Calculated properties

When Ti2PbSrO6 in P4/mmm (-3% biaxial (001) strain at constant perpendicular cell length) is calculated with MACE-MPA-0 (machine-learned potential), the strain-induced change in total energy is 31.70 meV per atom and the average in-plane stress (tensile positive) is -14.83 GPa.
We ran PET-OMat-S (machine-learned potential) on Ag5CuSn2 in Pm (+3% biaxial strain in the (001) plane, other dimensions held) and found that its strain-induced change in total energy is 15.21 meV per atom and its average in-plane stress (tensile positive) is 4.038 GPa.
When Zr2SrBaO6 in P4/mmm ((001) plane strained biaxially by +2%) is calculated with DFT-PBEsol, the strain-induced change in total energy is 12.12 meV per atom and the average in-plane stress (tensile positive) is 6.745 GPa.
When ZrHf5N6 in P-6m2 ((0001) plane strained biaxially by -2%) is calculated with DFT-r2SCAN (remark: doubtful), the strain-induced change in total energy is 20.52 meV per atom.
We ran PET-OMat-S (machine-learned potential) on Fe3Co3Ga2C in P4mm (+0.5% biaxial strain in the (001) plane) and found that its strain-induced change in total energy is 0.416 meV per atom and its average in-plane stress (tensile positive) is 1.183 GPa.
We ran DFT-PBEsol on wurtzite boron nitride (-3% biaxial (10-10) strain at constant perpendicular cell length) and found that its strain-induced change in total energy is 38.30 meV per atom and its average in-plane stress (tensile positive) is -36.45 GPa.
When K2ClBr in R-3m ((0001) plane strained biaxially by -2%) is calculated with MACE-MPA-0+D3(BJ) (machine-learned potential), the strain-induced change in total energy is 2.082 meV per atom and the average in-plane stress (tensile positive) is -0.515 GPa.
We ran Stillinger-Weber (force field) on ZnHgTe2 in P-4m2 (uniaxially strained by -2.25% along [110]) and found that its strain-induced change in total energy is 1.733 meV per atom and its axial stress under uniaxial loading (tensile positive) is -0.784 GPa.
We ran DFT-PBE on HfMoN2 in P-6m2 (+2.4% biaxial strain in the (11-20) plane, other dimensions held) (remark: doubtful) and found that its strain-induced change in total energy is 27.65 meV per atom.
When Li2TaNbO6 in Amm2 (+1.5% biaxial strain in the (100) plane) is calculated with DFT-PBEsol, the strain-induced change in total energy is 1.671 meV per atom and the average in-plane stress (tensile positive) is 1.566 GPa.
We ran PET-OMat-S (machine-learned potential) on a 2D sheet of TiSSe (+1.2% in-plane uniaxial strain perpendicular to the shortest lattice vector) and found that its strain-induced change in total energy is 0.940 meV per atom and its uniaxial stress as force per unit width (positive for tension) is 0.718 N/m.
When AgNaClBr in R3m ((0001) plane strained biaxially by -1.5%) is calculated with PET-OMat-S (machine-learned potential), the strain-induced change in total energy is 1.502 meV per atom and the average in-plane stress (tensile positive) is -0.656 GPa.
We ran MACE-MPA-0+D3(BJ) (machine-learned potential) on Zn4Cd4STe7 in Cm ((100) plane strained biaxially by -2%) and found that its strain-induced change in total energy is 4.067 meV per atom and its average in-plane stress (tensile positive) is -1.085 GPa.
When cubic SrF2 in Fm-3m (+1.2% biaxial strain in the (110) plane) is calculated with DFT-PBEsol, the strain-induced change in total energy is 1.375 meV per atom and the average in-plane stress (tensile positive) is 1.454 GPa.
We ran DFT-PBE on Bi2Mg2Ba in P-3m1 ((0001) plane strained biaxially by -1.5%) and found that its strain-induced change in total energy is 3.659 meV per atom and its average in-plane stress (tensile positive) is -1.082 GPa.
We ran CHGNet 0.3.0 (machine-learned potential) on defect chalcopyrite mercury thiogallate (uniaxially strained by +1% along [001]) and found that its strain-induced change in total energy is 0.090 meV per atom and its axial stress under uniaxial loading (tensile positive) is 0.143 GPa.
We ran MACE-MPA-0 (machine-learned potential) on Al2Mg in Fd-3m ((001) plane strained biaxially by +0.75%) and found that its strain-induced change in total energy is 0.489 meV per atom and its average in-plane stress (tensile positive) is 0.553 GPa.
When Mn2Ti Laves phase ((0001) plane strained biaxially by -1%) is calculated with SevenNet-0 (machine-learned potential), the strain-induced change in total energy is 1.777 meV per atom and the average in-plane stress (tensile positive) is -2.310 GPa.
We ran SevenNet-0 (machine-learned potential) on Re2YSiC in Cmcm (uniaxially strained by +0.5% along [001]) and found that its strain-induced change in total energy is 0.157 meV per atom and its axial stress under uniaxial loading (tensile positive) is 0.623 GPa.
When Ta3CN2 in Amm2 ((001) plane strained biaxially by -1.2%) is calculated with PET-OMat-S (machine-learned potential), the strain-induced change in total energy is 6.735 meV per atom and the average in-plane stress (tensile positive) is -7.627 GPa.
When Al3P2As in Imm2 ((001) plane strained biaxially by +1.6%) is calculated with DFT (LDA), the strain-induced change in total energy is 3.855 meV per atom and the average in-plane stress (tensile positive) is 1.866 GPa.
We ran revTPSS on Hg2SeTe in P-4m2 (-4.5% [001] uniaxial strain, lateral dimensions fixed) and found that its strain-induced change in total energy is 10.50 meV per atom and its axial stress under uniaxial loading (tensile positive) is -2.313 GPa.
We ran SevenNet-0 (machine-learned potential) on PtSr4O6 in R-3c (uniaxially strained by -1% along [1-100]) and found that its strain-induced change in total energy is 0.492 meV per atom and its axial stress under uniaxial loading (tensile positive) is -1.048 GPa.
When CrTiO3 in R32 ((0001) plane strained biaxially by +1%) is calculated with SevenNet-l3i5 (machine-learned potential), the strain-induced change in total energy is 1.553 meV per atom and the average in-plane stress (tensile positive) is 2.278 GPa.
We ran DFT-PBE on Zn2MgO3 in Cmc21 ((001) plane strained biaxially by +1.5%) and found that its strain-induced change in total energy is 3.406 meV per atom and its average in-plane stress (tensile positive) is 2.939 GPa.
When Hf2Ti3N5 in R-3m (+1% uniaxial strain along [0001]) is calculated with PET-OMAD-S (machine-learned potential), the strain-induced change in total energy is 0.946 meV per atom and the axial stress under uniaxial loading (tensile positive) is 2.991 GPa.
We ran PET-OMat-S (machine-learned potential) on a 2D sheet of SnGeSSe (uniaxial Δa/a0 = +2%, with a the shortest lattice vector) and found that its strain-induced change in total energy is 0.987 meV per atom and its uniaxial stress as force per unit width (positive for tension) is 0.679 N/m.
When L10 NiFe in P4/mmm (-0.75% uniaxial strain along [001]) is calculated with CHGNet 0.3.0 (machine-learned potential), the strain-induced change in total energy is 0.082 meV per atom and the axial stress under uniaxial loading (tensile positive) is -0.255 GPa.
We ran GFN1-xTB (tight binding) on AlGaInP3 in Imm2 ((001) plane strained biaxially by -1.5%) and found that its strain-induced change in total energy is 3.151 meV per atom and its average in-plane stress (tensile positive) is -1.481 GPa.
We ran DFT-r2SCAN on titania in P3221 (+1.6% [1-100] uniaxial strain, lateral dimensions fixed) and found that its strain-induced change in total energy is 1.284 meV per atom and its axial stress under uniaxial loading (tensile positive) is 1.667 GPa.
We ran GFN1-xTB (tight binding) on Bi3Te2Se in P3m1 (-0.5% biaxial strain in the (0001) plane) and found that its strain-induced change in total energy is 0.267 meV per atom and its average in-plane stress (tensile positive) is -0.281 GPa.
When ZnMg3O4 in R-3m ((0001) plane strained biaxially by -1%) is calculated with SevenNet-0+D3(BJ) (machine-learned potential), the strain-induced change in total energy is 1.971 meV per atom and the average in-plane stress (tensile positive) is -3.413 GPa.